Simulation summary

HSE06 run on (100) AlGa4N3P2 surface (C2), 11.5 Å slab finished: ionization energy = 5.77 eV